Computed values

Within r²SCAN, orthorhombic ZnGa₂SnN₄ (space group Pmn2₁, orthorhombic) (temperature: 300) is found to have a lattice thermal conductivity in its best direction at 300 K by the Boltzmann equation in r2SCAN of 70.23 W/(m K), a mean lattice thermal conductivity with one isotope of each element at 300 K by the Boltzmann equation in r2SCAN of 74.79 W/(m K), a share of the heat-carrying phonons' scattering that is by four-phonon collisions at 300 K by the Boltzmann equation in r2SCAN of 4.0 %, a free path beyond which half of the heat is carried at 300 K by the Boltzmann equation in r2SCAN of 428.4 nm, a lattice thermal conductivity along a at 300 K by the Boltzmann equation in r2SCAN of 68.01 W/(m K) and a lattice thermal conductivity along b at 300 K by the Boltzmann equation in r2SCAN of 62.37 W/(m K).
orthorhombic CsNbWTe₄ (space group Pbcm, orthorhombic) (temperature: 300) was studied in r²SCAN, where its lattice thermal conductivity in its best direction at 300 K by the Boltzmann equation in r2SCAN equals 2.64 W/(m K), its mean lattice thermal conductivity with one isotope of each element at 300 K by the Boltzmann equation in r2SCAN equals 1.96 W/(m K), its share of the heat-carrying phonons' scattering that is by four-phonon collisions at 300 K by the Boltzmann equation in r2SCAN equals 9.3 %, its free path beyond which half of the heat is carried at 300 K by the Boltzmann equation in r2SCAN equals 24.4 nm, its lattice thermal conductivity along a at 300 K by the Boltzmann equation in r2SCAN equals 2.62 W/(m K) and its lattice thermal conductivity along b at 300 K by the Boltzmann equation in r2SCAN equals 0.50 W/(m K).
NaBa2CaHf3TaO12 (space group P1) (temperature: 300) was studied in r²SCAN, where its lattice thermal conductivity in its best direction at 300 K by the Boltzmann equation in r2SCAN equals 1.88 W/(m K), its mean lattice thermal conductivity with one isotope of each element at 300 K by the Boltzmann equation in r2SCAN equals 1.79 W/(m K), its share of the heat-carrying phonons' scattering that is by four-phonon collisions at 300 K by the Boltzmann equation in r2SCAN equals 21.4 %, its free path beyond which half of the heat is carried at 300 K by the Boltzmann equation in r2SCAN equals 2.0 nm, its lattice thermal conductivity along a at 300 K by the Boltzmann equation in r2SCAN equals 1.65 W/(m K) and its lattice thermal conductivity along b at 300 K by the Boltzmann equation in r2SCAN equals 1.87 W/(m K).
Within r2SCAN+rVV10, monoclinic Rb₃Ag₂GaS₄ (space group P2₁/c, monoclinic) is found to have a lattice thermal conductivity in its best direction at 300 K by the Boltzmann equation in r2SCAN of 0.49 W/(m K).
orthorhombic AgInTeSe (space group I2₁2₁2₁, orthorhombic) (temperature: 300) was studied in r²SCAN, where its lattice thermal conductivity in its best direction at 300 K by the Boltzmann equation in r2SCAN equals 0.95 W/(m K), its mean lattice thermal conductivity with one isotope of each element at 300 K by the Boltzmann equation in r2SCAN equals 0.94 W/(m K), its share of the heat-carrying phonons' scattering that is by four-phonon collisions at 300 K by the Boltzmann equation in r2SCAN equals 30.7 %, its free path beyond which half of the heat is carried at 300 K by the Boltzmann equation in r2SCAN equals 37.2 nm, its lattice thermal conductivity along a at 300 K by the Boltzmann equation in r2SCAN equals 0.95 W/(m K) and its lattice thermal conductivity along b at 300 K by the Boltzmann equation in r2SCAN equals 0.92 W/(m K).
monoclinic AgInMo₂O₈ (space group P2/c, monoclinic) (temperature: 300) was studied in r²SCAN, where its lattice thermal conductivity in its best direction at 300 K by the Boltzmann equation in r2SCAN equals 3.27 W/(m K), its mean lattice thermal conductivity with one isotope of each element at 300 K by the Boltzmann equation in r2SCAN equals 2.14 W/(m K), its share of the heat-carrying phonons' scattering that is by four-phonon collisions at 300 K by the Boltzmann equation in r2SCAN equals 8.0 %, its free path beyond which half of the heat is carried at 300 K by the Boltzmann equation in r2SCAN equals 8.8 nm, its lattice thermal conductivity along a at 300 K by the Boltzmann equation in r2SCAN equals 1.45 W/(m K) and its lattice thermal conductivity along b at 300 K by the Boltzmann equation in r2SCAN equals 1.68 W/(m K).
Within r²SCAN, Na2AuP (space group C2/c) is found to have a lattice thermal conductivity in its best direction at 300 K by the Boltzmann equation in r2SCAN of 2.69 W/(m K).
ZnBeS2 (space group R3m) (temperature: 300) was studied in r²SCAN, where its lattice thermal conductivity in its best direction at 300 K by the Boltzmann equation in r2SCAN equals 28.13 W/(m K), its mean lattice thermal conductivity with one isotope of each element at 300 K by the Boltzmann equation in r2SCAN equals 28.29 W/(m K), its share of the heat-carrying phonons' scattering that is by four-phonon collisions at 300 K by the Boltzmann equation in r2SCAN equals 7.0 %, its free path beyond which half of the heat is carried at 300 K by the Boltzmann equation in r2SCAN equals 141.3 nm, its lattice thermal conductivity along a at 300 K by the Boltzmann equation in r2SCAN equals 28.13 W/(m K) and its lattice thermal conductivity along b at 300 K by the Boltzmann equation in r2SCAN equals 28.13 W/(m K).
Within r2SCAN+rVV10, rhombohedral Cd₄ZnTe₅ (space group R3m, rhombohedral) is found to have a lattice thermal conductivity in its best direction at 300 K by the Boltzmann equation in r2SCAN of 3.79 W/(m K).
orthorhombic Cu₂SiTe₃ (space group Pnma, orthorhombic) (temperature: 300) was studied in r²SCAN, where its lattice thermal conductivity in its best direction at 300 K by the Boltzmann equation in r2SCAN equals 1.95 W/(m K), its mean lattice thermal conductivity with one isotope of each element at 300 K by the Boltzmann equation in r2SCAN equals 1.79 W/(m K), its share of the heat-carrying phonons' scattering that is by four-phonon collisions at 300 K by the Boltzmann equation in r2SCAN equals 11.3 %, its free path beyond which half of the heat is carried at 300 K by the Boltzmann equation in r2SCAN equals 35.3 nm, its lattice thermal conductivity along a at 300 K by the Boltzmann equation in r2SCAN equals 1.68 W/(m K) and its lattice thermal conductivity along b at 300 K by the Boltzmann equation in r2SCAN equals 1.65 W/(m K).
Within r²SCAN, rhombohedral AlSiCN (space group R3m, rhombohedral) (temperature: 300, grain: 20) is found to have a lattice thermal conductivity in its best direction at 300 K by the Boltzmann equation in r2SCAN of 275.57 W/(m K), a mean lattice thermal conductivity with one isotope of each element at 300 K by the Boltzmann equation in r2SCAN of 269.07 W/(m K), a share of the heat-carrying phonons' scattering that is by four-phonon collisions at 300 K by the Boltzmann equation in r2SCAN of 1.5 %, a free path beyond which half of the heat is carried at 300 K by the Boltzmann equation in r2SCAN of 236.6 nm, a lattice thermal conductivity along a at 300 K by the Boltzmann equation in r2SCAN of 275.57 W/(m K) and a lattice thermal conductivity along b at 300 K by the Boltzmann equation in r2SCAN of 275.57 W/(m K).
Within r²SCAN, GaAl4N5 (space group I-4m2) (temperature: 300, grain: 20) is found to have a lattice thermal conductivity in its best direction at 300 K by the Boltzmann equation in r2SCAN of 152.98 W/(m K), a mean lattice thermal conductivity with one isotope of each element at 300 K by the Boltzmann equation in r2SCAN of 127.09 W/(m K), a share of the heat-carrying phonons' scattering that is by four-phonon collisions at 300 K by the Boltzmann equation in r2SCAN of 2.0 %, a free path beyond which half of the heat is carried at 300 K by the Boltzmann equation in r2SCAN of 135.7 nm, a lattice thermal conductivity along a at 300 K by the Boltzmann equation in r2SCAN of 152.98 W/(m K) and a lattice thermal conductivity along b at 300 K by the Boltzmann equation in r2SCAN of 152.98 W/(m K).
tetragonal CuHg₂GaS₄ (space group I-42m, tetragonal) (temperature: 300) was studied in r²SCAN, where its lattice thermal conductivity in its best direction at 300 K by the Boltzmann equation in r2SCAN equals 1.30 W/(m K), its mean lattice thermal conductivity with one isotope of each element at 300 K by the Boltzmann equation in r2SCAN equals 1.09 W/(m K), its share of the heat-carrying phonons' scattering that is by four-phonon collisions at 300 K by the Boltzmann equation in r2SCAN equals 36.0 %, its free path beyond which half of the heat is carried at 300 K by the Boltzmann equation in r2SCAN equals 5.9 nm, its lattice thermal conductivity along a at 300 K by the Boltzmann equation in r2SCAN equals 1.30 W/(m K) and its lattice thermal conductivity along b at 300 K by the Boltzmann equation in r2SCAN equals 1.30 W/(m K).
Within r²SCAN, rhombohedral HoBO₃ (space group R-3c, rhombohedral) is found to have a lattice thermal conductivity in its best direction at 300 K by the Boltzmann equation in r2SCAN of 5.69 W/(m K) and a ratio of the lattice thermal conductivity to the linear expansion at 300 K in r2SCAN of 2.10 MW/m.
Within r²SCAN, triclinic K₂CuVSe₂S₂ (space group P-1, triclinic) (temperature: 300) is found to have a lattice thermal conductivity in its best direction at 300 K by the Boltzmann equation in r2SCAN of 1.03 W/(m K), a mean lattice thermal conductivity with one isotope of each element at 300 K by the Boltzmann equation in r2SCAN of 0.60 W/(m K), a share of the heat-carrying phonons' scattering that is by four-phonon collisions at 300 K by the Boltzmann equation in r2SCAN of 15.0 %, a free path beyond which half of the heat is carried at 300 K by the Boltzmann equation in r2SCAN of 10.3 nm, a lattice thermal conductivity along a at 300 K by the Boltzmann equation in r2SCAN of 1.03 W/(m K) and a lattice thermal conductivity along b at 300 K by the Boltzmann equation in r2SCAN of 0.51 W/(m K).
triclinic ZnSnP₂O₇ (space group P-1, triclinic) was studied in r²SCAN, where its lattice thermal conductivity in its best direction at 300 K by the Boltzmann equation in r2SCAN equals 2.11 W/(m K).